{"formula": "Ti2RbCP", "sg": "P4mm", "xc": "PBEsol", "minimum optical phonon frequency ω_min at the Γ point (imaginary modes negative) [cm^-1]": 63.80}
{"formula": "InBAsP", "sg": "Pmm2", "xc": "PBE", "minimum optical phonon frequency ω_min at the Γ point (imaginary modes negative) [cm^-1]": 66.34}
{"formula": "B2NP", "sg": "Cmm2", "case": "pressure: 1.5 GPa", "xc": "PBE+D3(BJ)", "minimum optical phonon frequency ω_min at the Γ point (imaginary modes negative) [cm^-1]": 47.40}
{"formula": "hexagonal cadmium telluride", "xc": "r2SCAN", "minimum optical phonon frequency ω_min at the Γ point (imaginary modes negative) [cm^-1]": 28.29}
{"formula": "2H-tungsten disulfide", "sg": "P63/mmc", "case": "ε_biax = -1.5% in the (0001) plane", "xc": "GFN1-xTB (tight binding)", "minimum optical phonon frequency ω_min at the Γ point (imaginary modes negative) [cm^-1]": 23.34}
{"formula": "BiSbTe3", "case": "two-dimensional crystal", "xc": "PET-OMAD-S+D3(BJ) (machine-learned potential)", "minimum optical phonon frequency ω_min at the Γ point (imaginary modes negative) [cm^-1]": 42.50}
{"formula": "TaPb2ScO6", "sg": "Amm2", "case": "ε_biax = -2% in the (001) plane", "xc": "PBE", "minimum optical phonon frequency ω_min at the Γ point (imaginary modes negative) [cm^-1]": 53.28}
{"formula": "Os2In2O7", "sg": "Fd-3m", "xc": "SevenNet-0 (machine-learned potential)", "minimum optical phonon frequency ω_min at the Γ point (imaginary modes negative) [cm^-1]": 61.25}
{"formula": "AuCuCl2", "sg": "P4/mmm", "xc": "SevenNet-l3i5 (machine-learned potential)", "remark": "doubtful: it relaxed to a cell whose proportions differ from the given one's by over 8%", "minimum optical phonon frequency ω_min at the Γ point (imaginary modes negative) [cm^-1]": -109.0}
{"formula": "ordered Hg0.5Zn0.5S0.5Se0.5", "sg": "R3m", "case": "under uniaxial strain of -1.2% in the [0001] direction", "xc": "Stillinger-Weber (force field)", "minimum optical phonon frequency ω_min at the Γ point (imaginary modes negative) [cm^-1]": 75.00}
{"formula": "Al2Ni", "sg": "I4/mmm", "case": "ε_biax = +1% in the (001) plane", "xc": "PBEsol", "minimum optical phonon frequency ω_min at the Γ point (imaginary modes negative) [cm^-1]": 203.7}
{"formula": "LaLiTi2O6", "sg": "P4/mmm", "xc": "PBE", "minimum optical phonon frequency ω_min at the Γ point (imaginary modes negative) [cm^-1]": -214.8}